DFT results

Task: estimate the TM result for PbSnMo6 (Pm-3, #200) (remark: doubtful: it includes the strain energy of another functional's geometry).
Answer: mixing enthalpy with respect to Pm-3n Mo3Sn and Pm-3n Mo3Pb 1.542 meV/atom

Q: What does DFT (r2SCAN) give for a neutral nitrogen-site vacancy (V_N) (site 2 of 3) in AlB3N3As (Pm, #6) (32-atom simulation cell, with respect to the elemental phases)?
A: The formation energy is 3.58 eV.

Q: What does DFT (r2SCAN) give for a manganese-for-vanadium substitution (Mn_V) in V2CaO5 (Pmmn, #59) (1 out of 8)?
A: The cell parameter a is 3.580 Å, the unit-cell parameter b is 11.30 Å, the length of lattice vector c is 4.888 Å, the mean dopant–nearest-neighbour distance is 1.717 Å and the volumetric strain based on volume per atom is -0.694 %.

Task: estimate the hybrid DFT (HSE06) result for neutral hydrogen at an interstitial site (H_i) in Zn4PdSc (F-43m, #216) (24-atom simulation cell, with respect to the elemental phases) (remark: doubtful: it includes the strain energy of another functional's geometry).
Answer: formation energy 0.74 eV

Q: What does DFT (PBEsol) give for InAl2As2Sb (I-4m2)?
A: The B0 is 60 GPa.

Q: What does DFT (PBEsol) give for a neutral hydrogen-site vacancy (V_H) in IrCaNaH6 (F-43m, #216) (72-atom simulation cell, with respect to the elemental phases)?
A: The formation energy is 1.78 eV.

Task: estimate the PBEsol+DMFT result for a neutral V vacancy in HfVMn4 (F-43m) (24-atom cell).
Answer: largest long-lived d-shell local moment in the paramagnetic state 1.228 μB and largest unscreened (instantaneous) d-shell local moment 2.396 μB

Task: estimate the vdW-DF2 result for the (110) PdCoLaSb2 surface (P4/nmm, #129) (9.0-Å-thick slab) (remark: doubtful: it includes the strain energy of another functional's geometry).
Answer: E_surf 0.58 J/m^2

Q: What does hybrid DFT (HSE06) give for a neutral strontium-site vacancy (V_Sr) in Rh4YSr2Sb3 (P-4m2, #115) (30-atom simulation cell, with respect to the elemental phases) (remark: doubtful: it includes the strain energy of another functional's geometry)?
A: The formation energy is 3.13 eV.

Task: estimate the DFT (r2SCAN) result for the (110) surface of FrPbSb (C2/m) (8.6 Å film).
Answer: E_surf 0.27 J/m^2

Task: estimate the HISS result for the (110) surface of NiAl5 (P4/mmm) (9.9 Å film).
Answer: density of states within about 0.2 eV of the Fermi energy 0.330 states/eV per atom

Task: estimate the DFT (PBEsol) result for a phosphorus-for-carbon substitution (P_C) (next to 6 Ta) in MoTa2Zr2C5 (Cm, #8) (1 out of 15).
Answer: energy of substitution 1.20 eV

Task: estimate the DFT (PBEsol) result for the (001) NiIr2O6 surface (P4_2/mnm, #136) (4.6-Å-thick slab) (remark: doubtful).
Answer: E_surf 2.94 J/m^2

Task: estimate the hybrid DFT (HSE06) result for the (110) Pb2SrF6 surface (Immm, #71) (10.1-Å-thick slab).
Answer: E_surf 0.26 J/m^2

Q: What does DFT (PBEsol) give for the (010) surface of InSb2Se (P-1) (14.0 Å film)?
A: The E_surf is 0.06 J/m^2.

Task: estimate the HSEsol result for a sheet of WReS4 (Pmmn) (2 layers) (remark: doubtful).
Answer: work function Φ 4.40 eV

Task: estimate the TPSS result for neutral fluorine at an interstitial site (F_i) in Ge15C (P1, #1) (32 atoms per supercell).
Answer: density of states within about 0.4 eV of the Fermi energy 0.144 states/eV per atom

Q: What does DD-r2SCANH give for Fe substituting for Sn in SnS2 (Fd-3m) (25% Fe)?
A: The calculated HOMO-LUMO gap is 1.037 eV, the net μ_spin per cell is 2 μB and the highest spin moment of any atom is 2.474 μB.

Task: estimate the DFT (r2SCAN) result for Ac4O4Br3Cl (I4mm, #107).
Answer: electron effective mass m* 0.51 m_e

Q: What does MEAM (force field) give for Ni2CoFe (P-3m1, #164)?
A: The C44 is 66.45 GPa, the Poisson's ratio (Voigt–Reuss–Hill average) is 0.321, the polycrystalline longitudinal sound velocity is 6.000 km s⁻¹, the speed of sound (shear waves, polycrystal) is 3.079 km s⁻¹ and the elastic Debye temperature θD is 458.3 K.

Q: What does DFT (PBEsol) give for Pd2NiV4 (Cmmm, #65)?
A: The ΔHf is -0.08 eV atom⁻¹.

Task: estimate the hybrid DFT (HSE06) result for Al5GaAsP5 (R3) (remark: doubtful: it includes the strain energy of another functional's geometry).
Answer: mixing enthalpy with respect to R3 Ga6AsP5 and R3 Al6AsP5 2.898 meV/atom

Q: What does DFT (PBEsol) give for the (010) surface of YScGe2 (Pmc21) (16.7 Å film)?
A: The calculated energy band gap is 0.00 eV.

Q: What does DFT (r2SCAN) give for neutral hydrogen at an interstitial site (H_i) in SnY5Te4 (I4/m, #87) (30-atom simulation cell, with respect to the elemental phases)?
A: The formation energy is 0.25 eV.